Computed values

a-In-Ga-O (cation ratio In:Ga = 1:5), O atom (bonded to 1 In and 2 Ga; 3.34 Å from the defect) at interstitial H (charge +1; as a hydroxyl; nearest metals Ga at 2.3 Å, In at 2.4 Å, Ga at 2.5 Å, In at 2.7 Å and Ga at 2.8 Å) by HSE06 on r²SCAN geometries (remark: such values missed their lab check; a learned potential made the glass) → ¹⁷O quadrupole coupling C_Q (eQV_zz/h) 4.04 MHz
amorphous In-Ga oxide (In:Ga = 1:2), O atom (bonded to 1 In and 2 Ga; 3.99 Å from the defect) at an O vacancy with one H 4.3 Å away (charge +1; as H on metal; the missing O was bonded to 1 In and 2 Ga; the metals nearest to the vacant site are Ga at 1.9 Å, In at 2.0 Å, Ga at 2.3 Å, In at 2.9 Å and Ga at 3.5 Å) by r²SCAN (remark: such values missed their lab check; a learned potential made the glass) → ¹⁷O quadrupole coupling C_Q (eQV_zz/h) 3.93 MHz, asymmetry parameter of the nuclear quadrupole interaction 0.28
a-In-Ga-O (cation ratio In:Ga = 2:1), O atom (bonded to 2 In and 1 Ga at 1.82 to 2.35 Å), defect-free quenched configuration #8 by r²SCAN with semicore states (remark: such values missed their lab check; a learned potential made the glass) → ¹⁷O quadrupole coupling C_Q (eQV_zz/h) -3.73 MHz
a-Ga-Zn-O (cation ratio Ga:Zn = 5:1), O atom (bonded to 3 Ga at 1.90 to 1.91 Å), defect-free quenched configuration #3 by LAK on r²SCAN geometries (remark: such values missed their lab check; a learned potential made the glass) → ¹⁷O quadrupole coupling C_Q (eQV_zz/h) 4.99 MHz
amorphous In-Ga-Zn-O (In:Ga:Zn = 2:3:1), O atom (bonded to 2 Ga and 1 Zn; to 2 Ga without the defect; 3.86 Å from the defect) at interstitial H (charge -1; as a hydroxyl; nearest metals Zn at 2.3 Å, Zn at 2.4 Å, Ga at 2.5 Å, Ga at 2.6 Å and Zn at 2.7 Å) by LAK on r²SCAN geometries (remark: such values missed their lab check; a learned potential made the glass; metals trap two of the electrons, and in HSE06 such forms are almost never as stable as charge +1) → ¹⁷O quadrupole coupling C_Q (eQV_zz/h) 4.68 MHz
a-Ga-Zn-O (cation ratio Ga:Zn = 1:1), O atom (of a hydroxyl; neighbours Zn at 2.06 Å (which has 5 O), Zn at 2.08 Å (4 O), Ga at 2.09 Å (5 O); H at 0.974 Å; 0.97 Å from the defect) at interstitial H (charge -1; as a hydroxyl; nearest metals Zn at 2.5 Å, Ga at 2.6 Å, Ga at 2.6 Å, Zn at 2.7 Å and Zn at 2.9 Å) by HSE06 on r²SCAN geometries (remark: such values missed their lab check; a learned potential made the glass; metals trap two of the electrons) → ¹⁷O quadrupole coupling C_Q (eQV_zz/h) -5.86 MHz, asymmetry parameter of the nuclear quadrupole interaction 0.58
amorphous Ga-Zn oxide (Ga:Zn = 1:5), O atom (bonded to 4 Zn at 1.94 to 2.06 Å) (the lower in coupling of 2 such), defect-free, quenched sample 4 by LAK on r²SCAN geometries (remark: such values missed their lab check; a learned potential made the glass; the sign means little, as η is near 1) → ¹⁷O quadrupole coupling C_Q (eQV_zz/h) -2.80 MHz
amorphous In-Ga-Zn-O (In:Ga:Zn = 3:2:1), O atom (bonded to 2 In and 2 Ga; 2.74 Å from the defect) at an O vacancy holding two H (charge 0; as two H on metals; the missing O was bonded to 1 In, 1 Ga and 1 Zn; nearest metals Ga at 1.8 Å, Zn at 1.9 Å, In at 2.2 Å, Ga at 3.2 Å and Ga at 3.5 Å) by LAK on r²SCAN geometries (remark: such values missed their lab check; a learned potential made the glass) → ¹⁷O quadrupole coupling C_Q (eQV_zz/h) 2.24 MHz
a-In-Zn-O (cation ratio In:Zn = 1:3), O atom (bonded to 1 In and 3 Zn; 3.46 Å from the defect) at an O vacancy (charge +2; the missing O was bonded to 4 Zn; nearest metals Zn at 1.8 Å, Zn at 1.9 Å, Zn at 2.0 Å, Zn at 2.1 Å and Zn at 3.0 Å) by r²SCAN (remark: such values missed their lab check; a learned potential made the glass) → ¹⁷O quadrupole coupling C_Q (eQV_zz/h) 1.05 MHz, asymmetry parameter of the nuclear quadrupole interaction 0.86
amorphous In-Ga-Zn oxide (In:Ga:Zn = 2:1:3), O atom (bonded to 1 In, 1 Ga and 2 Zn; 3.02 Å from the defect) at an O vacancy (charge +2; the missing O was bonded to 2 In and 1 Zn; nearest metals In at 2.3 Å, In at 2.5 Å, Zn at 2.8 Å, Ga at 2.9 Å and Ga at 3.0 Å) by r²SCAN (remark: such values missed their lab check; a learned potential made the glass) → ¹⁷O quadrupole coupling C_Q (eQV_zz/h) 1.68 MHz, asymmetry parameter of the nuclear quadrupole interaction 0.77
a-In-Zn-O (cation ratio In:Zn = 1:2), O atom (bonded to 2 In and 2 Zn; 2.72 Å from the defect) at two interstitial H from a split H2 (charge 0; as one H on metal and a hydroxyl; the metals nearest to either H are Zn at 1.6 Å, Zn at 2.4 Å, Zn at 2.4 Å, Zn at 2.5 Å and In at 2.6 Å) by LAK on r²SCAN geometries (remark: such values missed their lab check; a learned potential made the glass) → ¹⁷O quadrupole coupling C_Q (eQV_zz/h) 2.59 MHz
a-In-Zn-O (cation ratio In:Zn = 5:1), O atom (bonded to 3 In; 3.37 Å from the defect) at an O vacancy (charge 0; the missing O was bonded to 2 In and 2 Zn; nearest metals In at 1.6 Å, Zn at 1.9 Å, In at 2.2 Å, Zn at 2.7 Å and In at 3.8 Å) by HSE06 on r²SCAN geometries (remark: such values missed their lab check; a learned potential made the glass; it may ionize in a larger cell) → ¹⁷O quadrupole coupling C_Q (eQV_zz/h) 5.59 MHz
amorphous In-Ga-Zn-O (In:Ga:Zn = 1:3:6), O atom (bonded to 1 In and 3 Zn; 2.76 Å from the defect) at an O vacancy holding one H (charge -1; as H on metal; the missing O was bonded to 1 Ga and 3 Zn; nearest metals Zn at 1.9 Å, Zn at 2.0 Å, Ga at 2.1 Å, Zn at 2.7 Å and Ga at 2.8 Å) by LAK on r²SCAN geometries (remark: such values missed their lab check; a learned potential made the glass; metals trap two of the electrons, and in HSE06 such forms are almost never as stable as charge +1) → ¹⁷O quadrupole coupling C_Q (eQV_zz/h) -1.08 MHz
a-In-Zn-O (cation ratio In:Zn = 2:1), O atom (bonded to 3 In and 1 Zn at 2.08 to 2.27 Å), defect-free quenched configuration #5 by r²SCAN with semicore states (remark: such values missed their lab check; a learned potential made the glass) → ¹⁷O quadrupole coupling C_Q (eQV_zz/h) 1.81 MHz
amorphous In-Ga-Zn-O (In:Ga:Zn = 3:1:1), O atom (bonded to 1 In, 1 Ga and 1 Zn at 1.82 to 2.04 Å), defect-free quenched configuration #5 by r²SCAN with semicore states (remark: such values missed their lab check; a learned potential made the glass) → ¹⁷O quadrupole coupling C_Q (eQV_zz/h) 5.11 MHz
amorphous In-Ga-Zn-O (In:Ga:Zn = 1:4:1), O atom (bonded to 1 In and 2 Ga; 3.45 Å from the defect) at interstitial H (charge +1; as a hydroxyl; nearest metals Ga at 2.4 Å, Ga at 2.4 Å, Ga at 2.7 Å, In at 3.1 Å and Ga at 3.1 Å) by LAK on r²SCAN geometries (remark: such values missed their lab check; a learned potential made the glass) → ¹⁷O quadrupole coupling C_Q (eQV_zz/h) 5.01 MHz
a-In-Zn-O (cation ratio In:Zn = 1:5), O atom (bonded to 2 In and 2 Zn; 3.39 Å from the defect) at an O vacancy (charge +2; the missing O was bonded to 2 In and 2 Zn; nearest metals In at 2.4 Å, In at 2.5 Å, Zn at 2.6 Å, Zn at 2.6 Å and Zn at 3.4 Å) by r²SCAN (remark: such values missed their lab check; a learned potential made the glass) → ¹⁷O quadrupole coupling C_Q (eQV_zz/h) 4.13 MHz, asymmetry parameter of the nuclear quadrupole interaction 0.69
a-Ga-Zn-O (cation ratio Ga:Zn = 2:1), O atom (bonded to 2 Ga and 1 Zn; 3.80 Å from the defect) at an O vacancy with two H 3.4 and 5.8 Å away (charge +2; as one H on metal and a hydroxyl; the missing O was bonded to 2 Ga and 1 Zn; the metals nearest to the vacant site are Ga at 1.7 Å, Ga at 2.0 Å, Zn at 2.2 Å, Ga at 3.3 Å and Zn at 3.4 Å) by HSE06 on r²SCAN geometries (remark: such values missed their lab check; a learned potential made the glass; includes a lasting rearrangement of the glass) → ¹⁷O quadrupole coupling C_Q (eQV_zz/h) 5.87 MHz
amorphous In-Ga oxide (In:Ga = 1:1), O atom (bonded to 1 In and 2 Ga; 2.53 Å from the defect) at an O vacancy holding one H (charge +1; as H on metal; the missing O was bonded to 1 In and 2 Ga; nearest metals Ga at 1.9 Å, In at 2.2 Å, Ga at 2.4 Å, Ga at 2.9 Å and Ga at 3.5 Å) by HSE06 on r²SCAN geometries (remark: such values missed their lab check; a learned potential made the glass) → ¹⁷O quadrupole coupling C_Q (eQV_zz/h) 6.52 MHz
amorphous In-Ga-Zn-O (In:Ga:Zn = 1:2:1), O atom (bonded to 1 In, 1 Ga and 2 Zn; to 1 Ga and 2 Zn without the defect; 3.08 Å from the defect) at an O vacancy (charge 0; the missing O was bonded to 1 In, 1 Ga and 1 Zn; nearest metals In at 1.3 Å, Ga at 1.7 Å, Zn at 3.2 Å, In at 3.4 Å and Zn at 3.5 Å) by HSE06 on r²SCAN geometries (remark: such values missed their lab check; a learned potential made the glass; includes a lasting rearrangement of the glass; the sign means little, as η is near 1) → ¹⁷O quadrupole coupling C_Q (eQV_zz/h) 4.39 MHz
In2O3 with an amorphous structure, O atom (bonded to 4 In; 2.34 Å from the defect) at interstitial H (charge +1; as a hydroxyl; nearest metals In at 2.5 Å, In at 2.6 Å, In at 2.6 Å, In at 3.0 Å and In at 3.4 Å) by LAK on r²SCAN geometries (remark: such values missed their lab check; a learned potential made the glass; the sign means little, as η is near 1) → ¹⁷O quadrupole coupling C_Q (eQV_zz/h) -1.18 MHz
amorphous Ga-Zn oxide (Ga:Zn = 1:2), O atom (bonded to 1 Ga and 2 Zn at 1.81 to 1.93 Å), defect-free, quenched sample 5 by LAK on r²SCAN geometries (remark: such values missed their lab check; a learned potential made the glass) → ¹⁷O quadrupole coupling C_Q (eQV_zz/h) 3.76 MHz
amorphous In-Ga oxide (In:Ga = 3:1), O atom (bonded to 3 In and 1 Ga; 2.96 Å from the defect) at an O vacancy holding one H (charge +1; as H on metal; the missing O was bonded to 4 In; nearest metals In at 2.0 Å, In at 2.2 Å, In at 2.4 Å, In at 2.6 Å and In at 3.3 Å) by HSE06 on r²SCAN geometries (remark: such values missed their lab check; a learned potential made the glass) → ¹⁷O quadrupole coupling C_Q (eQV_zz/h) -1.50 MHz
Ga2O3 with an amorphous structure, O atom (bonded to 3 Ga; 3.90 Å from the defect) at interstitial H (charge -1; as H on metal; nearest metals Ga at 1.6 Å, Ga at 1.8 Å, Ga at 3.3 Å, Ga at 3.3 Å and Ga at 3.4 Å) by LAK on r²SCAN geometries (remark: such values missed their lab check; a learned potential made the glass; usually not the lowest form at this charge) → ¹⁷O quadrupole coupling C_Q (eQV_zz/h) 5.52 MHz